According to RPBE + Boltzmann transport, NiAs-type SnAu (remark: the same calculation in r2SCAN missed its lab check) has an electron-phonon resistivity at 373 K along [100] of 15.1 μΩ·cm, an electron-phonon resistivity at 373 K along [001] of 21.7 μΩ·cm and an average electrical resistivity over crystal directions at 373 K, phonon scattering only of 16.8 μΩ·cm.
At the PBEsol + Boltzmann transport level, Cu2As [P4/nmm] (remark: the same calculation in r2SCAN missed its lab check) shows an electron-phonon resistivity at 373 K along [100] of 15.1 μΩ·cm, an electron-phonon resistivity at 373 K along [001] of 19.4 μΩ·cm and an average electrical resistivity over crystal directions at 373 K, phonon scattering only of 16.3 μΩ·cm.
According to RPBE + Boltzmann transport, AlPdLu [P-62m, No. 189] (remark: the same calculation in r2SCAN missed its lab check; the phonons aren't converged; the lattice has imaginary phonons at 295 K in one or more functionals) has an electron-phonon resistivity at 373 K along [100] of 49.3 μΩ·cm, an electron-phonon resistivity at 373 K along [001] of 23.8 μΩ·cm and an average electrical resistivity over crystal directions at 373 K, phonon scattering only of 36.3 μΩ·cm.
According to RPBE + Boltzmann transport, InRuSc2 [P4/mmm, No. 123] (remark: the same calculation in r2SCAN missed its lab check) has an electron-phonon resistivity at 373 K along [100] of 24.4 μΩ·cm, an electron-phonon resistivity at 373 K along [001] of 12.5 μΩ·cm and an average electrical resistivity over crystal directions at 373 K, phonon scattering only of 18.5 μΩ·cm.
According to PBEsol + Boltzmann transport, 4H-metallic silver has an electron-phonon resistivity at 373 K along [100] of 2.33 μΩ·cm, an electron-phonon resistivity at 373 K along [001] of 2.21 μΩ·cm and an average electrical resistivity over crystal directions at 373 K, phonon scattering only of 2.29 μΩ·cm.
At the RPBE + Boltzmann transport level, L10 CdPd (remark: the same calculation in r2SCAN missed its lab check) shows an electron-phonon resistivity at 373 K along [100] of 6.38 μΩ·cm, an electron-phonon resistivity at 373 K along [001] of 3.20 μΩ·cm and an average electrical resistivity over crystal directions at 373 K, phonon scattering only of 4.79 μΩ·cm.
According to RPBE + Boltzmann transport, Cu5Ca [P6/mmm, No. 191] (remark: the same calculation in r2SCAN missed its lab check) has an electron-phonon resistivity at 373 K along [100] of 9.97 μΩ·cm, an electron-phonon resistivity at 373 K along [001] of 4.79 μΩ·cm and an average electrical resistivity over crystal directions at 373 K, phonon scattering only of 7.33 μΩ·cm.
According to r²SCAN + Boltzmann transport, β-ZnPd [P4/mmm, No. 123] (remark: this method missed its lab check) has an electron-phonon resistivity at 373 K along [100] of 6.30 μΩ·cm, an electron-phonon resistivity at 373 K along [001] of 3.35 μΩ·cm and an average electrical resistivity over crystal directions at 373 K, phonon scattering only of 4.87 μΩ·cm.
At the PBEsol + Boltzmann transport level, AgPd5P [P4/mmm, No. 123] (remark: the same calculation in r2SCAN missed its lab check) shows an electron-phonon resistivity at 373 K along [100] of 10.9 μΩ·cm, an electron-phonon resistivity at 373 K along [001] of 14.3 μΩ·cm and an average electrical resistivity over crystal directions at 373 K, phonon scattering only of 11.8 μΩ·cm.
At the RPBE + Boltzmann transport level, Ni2CaSi [P63/mmc, No. 194] (remark: the same calculation in r2SCAN missed its lab check) shows an electron-phonon resistivity at 373 K along [100] of 11.6 μΩ·cm, an electron-phonon resistivity at 373 K along [001] of 65.4 μΩ·cm and an average electrical resistivity over crystal directions at 373 K, phonon scattering only of 16.0 μΩ·cm.
At the r²SCAN with spin–orbit coupling + Boltzmann transport level, Pd5MgP [P4/mmm, No. 123] (remark: the same calculation in r2SCAN missed its lab check) shows an electron-phonon resistivity at 373 K along [100] of 16.6 μΩ·cm, an electron-phonon resistivity at 373 K along [001] of 11.4 μΩ·cm and an average electrical resistivity over crystal directions at 373 K, phonon scattering only of 14.4 μΩ·cm.
According to r²SCAN + Boltzmann transport, FeB-type hafnium monosilicide (remark: this method missed its lab check) has an electron-phonon resistivity at 373 K along [100] of 24.1 μΩ·cm, a ρ_b(373 K), phonon-limited of 22.2 μΩ·cm, an electron-phonon resistivity at 373 K along [001] of 24.0 μΩ·cm and an average electrical resistivity over crystal directions at 373 K, phonon scattering only of 23.4 μΩ·cm.
According to r²SCAN with spin–orbit coupling + Boltzmann transport, B19 CdAu [Pmma, No. 51] (remark: the same calculation in r2SCAN missed its lab check) has an electron-phonon resistivity at 373 K along [100] of 10.6 μΩ·cm, a ρ_b(373 K), phonon-limited of 13.1 μΩ·cm, an electron-phonon resistivity at 373 K along [001] of 12.9 μΩ·cm and an average electrical resistivity over crystal directions at 373 K, phonon scattering only of 12.1 μΩ·cm.
At the r²SCAN + Boltzmann transport level, Ni2LuGe2 [I4/mmm, No. 139] (remark: this method missed its lab check) shows an electron-phonon resistivity at 373 K along [100] of 38.8 μΩ·cm, an electron-phonon resistivity at 373 K along [001] of 19.8 μΩ·cm and an average electrical resistivity over crystal directions at 373 K, phonon scattering only of 29.4 μΩ·cm.
At the RPBE + Boltzmann transport level, D8m pentatungsten trisilicide (remark: the same calculation in r2SCAN missed its lab check; the mean free path is too short for Boltzmann transport to be reliable) shows an electron-phonon resistivity at 373 K along [100] of 67.6 μΩ·cm, an electron-phonon resistivity at 373 K along [001] of 81.9 μΩ·cm and an average electrical resistivity over crystal directions at 373 K, phonon scattering only of 71.8 μΩ·cm.
According to r²SCAN with spin–orbit coupling + Boltzmann transport, YRu2Si2 [I4/mmm] (remark: the same calculation in r2SCAN missed its lab check) has an electron-phonon resistivity at 373 K along [100] of 24.3 μΩ·cm, an electron-phonon resistivity at 373 K along [001] of 14.7 μΩ·cm and an average electrical resistivity over crystal directions at 373 K, phonon scattering only of 20.0 μΩ·cm.
According to PBEsol + Boltzmann transport, alpha-ThSi2-type lanthanum disilicide [I41/amd, No. 141] (remark: the same calculation in r2SCAN missed its lab check) has an electron-phonon resistivity at 373 K along [100] of 26.8 μΩ·cm, an electron-phonon resistivity at 373 K along [001] of 24.9 μΩ·cm and an average electrical resistivity over crystal directions at 373 K, phonon scattering only of 26.1 μΩ·cm.
According to RPBE + Boltzmann transport, tetragonal YC2 [I4/mmm] (remark: the same calculation in r2SCAN missed its lab check) has an electron-phonon resistivity at 373 K along [100] of 28.5 μΩ·cm, an electron-phonon resistivity at 373 K along [001] of 15.3 μΩ·cm and an average electrical resistivity over crystal directions at 373 K, phonon scattering only of 22.1 μΩ·cm.
According to PBEsol + Boltzmann transport, Au2YSi2 [I4/mmm, No. 139] (remark: the same calculation in r2SCAN missed its lab check) has an electron-phonon resistivity at 373 K along [100] of 22.1 μΩ·cm, an electron-phonon resistivity at 373 K along [001] of 20.0 μΩ·cm and an average electrical resistivity over crystal directions at 373 K, phonon scattering only of 21.4 μΩ·cm.
According to r²SCAN + Boltzmann transport, ReAl6 [Cmcm, No. 63] (remark: this method missed its lab check) has an electron-phonon resistivity at 373 K along [100] of 104 μΩ·cm, a ρ_b(373 K), phonon-limited of 51.1 μΩ·cm, an electron-phonon resistivity at 373 K along [001] of 56.4 μΩ·cm and an average electrical resistivity over crystal directions at 373 K, phonon scattering only of 64.0 μΩ·cm.
According to r²SCAN + Boltzmann transport, IrZr [Cmcm, No. 63] (remark: this method missed its lab check) has an electron-phonon resistivity at 373 K along [100] of 9.39 μΩ·cm, a ρ_b(373 K), phonon-limited of 54.2 μΩ·cm, an electron-phonon resistivity at 373 K along [001] of 18.6 μΩ·cm and an average electrical resistivity over crystal directions at 373 K, phonon scattering only of 16.8 μΩ·cm.
At the r²SCAN with spin–orbit coupling + Boltzmann transport level, BiPd [P63/mmc, No. 194] (remark: the same calculation in r2SCAN missed its lab check) shows an electron-phonon resistivity at 373 K along [100] of 17.0 μΩ·cm, an electron-phonon resistivity at 373 K along [001] of 21.8 μΩ·cm and an average electrical resistivity over crystal directions at 373 K, phonon scattering only of 18.4 μΩ·cm.
According to r²SCAN with spin–orbit coupling + Boltzmann transport, CuAl2-type In2Ag (remark: the same calculation in r2SCAN missed its lab check) has an electron-phonon resistivity at 373 K along [100] of 16.7 μΩ·cm, an electron-phonon resistivity at 373 K along [001] of 18.3 μΩ·cm and an average electrical resistivity over crystal directions at 373 K, phonon scattering only of 17.2 μΩ·cm.
According to RPBE + Boltzmann transport, hexagonal Laves phase Os2Sc (remark: the same calculation in r2SCAN missed its lab check; the mean free path is too short for Boltzmann transport to be reliable) has an electron-phonon resistivity at 373 K along [100] of 134 μΩ·cm, an electron-phonon resistivity at 373 K along [001] of 46.3 μΩ·cm and an average electrical resistivity over crystal directions at 373 K, phonon scattering only of 82.0 μΩ·cm.
According to RPBE + Boltzmann transport, NiAs-type PtBi [P63/mmc] (remark: the same calculation in r2SCAN missed its lab check) has an electron-phonon resistivity at 373 K along [100] of 14.1 μΩ·cm, an electron-phonon resistivity at 373 K along [001] of 21.0 μΩ·cm and an average electrical resistivity over crystal directions at 373 K, phonon scattering only of 15.8 μΩ·cm.